Simulation summary

| formula | system | functional | remark | result |
|---|---|---|---|---|
| amorphous form of HfOF2 | ligand transfer F* + SiHCl(CH3)2 → Cl* + SiHF(CH3)2, which hands Cl to a top Hf atom (originally bonded to 6 F), surface area of 1.39 nm² per cell | RPBE//r²SCAN+rVV10 | not checked against measurements; one site of one small amorphous model | energy of the most stable bound state found, relative to the separated reactants -0.21 eV; energy of the separated products relative to the most strongly bound state found 0.18 eV |
| (0001) facet of LaF3 | ligand transfer F* + BCl3 → Cl* + BFCl2, which hands Cl to a top La atom (originally bonded to 9 F), surface area of 1.33 nm² per cell | HSE06-D3(BJ)//r²SCAN+rVV10 | not checked against measurements | energy of the most stable bound state found, relative to the separated reactants -2.23 eV; energy of the separated products relative to the most strongly bound state found 1.39 eV |
| (01-12) facet of InF3 | ligand transfer F* + SiCl(CH3)3 → Cl* + SiF(CH3)3, which hands Cl to a top In atom (originally bonded to 6 F), surface area of 1.17 nm² per cell | r²SCAN+rVV10 | not checked against measurements | energy of the most stable bound state found, relative to the separated reactants -1.44 eV; energy of the separated products relative to the most strongly bound state found 0.73 eV |
| (110) facet of CuCl | ligand transfer Cl* + Al(CH3)3 → CH3* + AlCl(CH3)2, which hands CH3 to a top Cu atom (originally bonded to 3 Cl), surface area of 1.60 nm² per cell | ωB97M-V//r²SCAN+rVV10 | not checked against measurements; the whole slab distorted, so it may not be the real surface | energy of the most stable bound state found, relative to the separated reactants -0.72 eV |
| 5-coordinated surface site of GaF3 (01-12) | ligand transfer F* + Ga(CH3)3 → CH3* + GaF(CH3)2, which hands CH3 to a top Ga atom (originally bonded to 5 F), surface area of 2.01 nm² per cell | HSE06-D3(BJ)//r²SCAN+rVV10 | not checked against measurements | energy of the most stable bound state found, relative to the separated reactants -2.40 eV; energy of the separated products relative to the most strongly bound state found 2.63 eV |
| α-AlF3(01-12) with one extra AlF3 formula unit | ligand transfer F* + SiHCl(CH3)2 → Cl* + SiHF(CH3)2, which hands Cl to the added Al atom (originally bonded to 5 F), surface area of 1.92 nm² per cell | HSE06-D3(BJ)//r²SCAN+rVV10 | not checked against measurements | energy of the most stable bound state found, relative to the separated reactants -1.60 eV; energy of the separated products relative to the most strongly bound state found 1.52 eV |
| fluorinated wurtzite ZnO(10-10), with 11.9 F per nm² | ligand transfer F* + HCl → Cl* + HF, which hands Cl to a top Zn atom (originally bonded to 4 F and 1 O), 1.34 nm² cell | HSE06-D3(BJ)//r²SCAN+rVV10 | not checked against measurements; the surface is metastable, as it has a lower form | energy of the most stable bound state found, relative to the separated reactants -1.05 eV; energy of the separated products relative to the most strongly bound state found 0.40 eV |
| β-ZrF4(100) with one added ZrF4 unit | ligand transfer F* + AlCl(CH3)2 → Cl* + AlF(CH3)2, which hands Cl to the added Zr atom (originally bonded to 6 F; already with 1 Cl in place of as many F), 1.54 nm² cell | HSE06-D3(BJ)//r²SCAN+rVV10 | not checked against measurements | energy of the most stable bound state found, relative to the separated reactants -1.75 eV; energy of the separated products relative to the most strongly bound state found 1.99 eV |
| fluorinated monoclinic HfO2(-111), with 18.3 F per nm² | ligand transfer F* + AlCl(CH3)2 → Cl* + AlF(CH3)2, which hands Cl to a top Hf atom (originally bonded to 5 F and 3 O), 1.31 nm² cell | RPBE//r²SCAN+rVV10 | not checked against measurements; the starting site has a lower form; the surface is metastable, as it has a lower form | energy of the most stable bound state found, relative to the separated reactants -0.13 eV |
| fluorinated bixbyite In2O3(111), F areal density 3.4 × 10¹⁴ cm⁻² | ligand transfer F* + HBr → Br* + HF, which hands Br to a top In atom (originally bonded to 3 O and 3 F), surface area of 1.78 nm² per cell | HSE06-D3(BJ)//r²SCAN+rVV10 | not checked against measurements | energy of the most stable bound state found, relative to the separated reactants -2.13 eV; energy of the separated products relative to the most strongly bound state found 1.06 eV |
| ZnF2(110) | ligand transfer F* + AlCl2(CH3) → Cl* + AlFCl(CH3), which hands Cl to a top Zn atom (originally bonded to 5 F), 1.65 nm² cell | RPBE//r²SCAN+rVV10 | not checked against measurements | energy of the most stable bound state found, relative to the separated reactants -1.50 eV; energy of the separated products relative to the most strongly bound state found 1.19 eV |